Compound	Symmetry	System	Method	Remark	Result
Co2Pt2CuRu2	Pm	-	r²SCAN	-	⟨d⟩ from the Pt site to its 12 NNs 2.742 Å
Mg2ZrTaN4	Imma	ordering with Imma symmetry, 46% of pairs unlike	GGA-PBEsol	-	mean atomic volume 10.8 Å³ per atom
Sc6CoNi	Fmmm	-	GGA-PBEsol	-	density of states within about 0.4 eV of the Fermi energy 1.382 states/eV per atom
RbVP2O8	C2/m	-	GGA-PBEsol	doubtful	hole effective mass mh* harmonically averaged over directions 2.837 m_0
AgAu2Pb	Cmc21	-1.5% biaxial strain in the (100) plane	MACE-MPA-0 (machine-learned potential)	-	mean atomic volume 21.9 Å³ per atom
CuAgCdSiSe2Te2	C2	-	HSE	-	calculated band-gap energy 1.08 eV
NbCo2Pb	Fm-3m	-	HSE	-	total magnetic moment per atom 0.75 μ_B/atom
Ga2Al4P3Sb3	P-4m2	-	HSE	-	electron effective mass m* 0.19 m_0
cubic perovskite CsPbBr3	-	-	WC	-	calculated minimum direct band gap 1.427 eV
FeTeSe	P2/m	-	HSEsol	-	calculated minimum direct band gap 0.660 eV
Lu2PN2	I4/mmm	-	DFT-LDA	-	mean atomic volume 14.7 Å³ per atom
Ba4Sb2S	I4/mmm	-	rev-vdW-DF2	doubtful: it includes the strain energy of another functional's geometry	formation enthalpy -1.30 eV atom⁻¹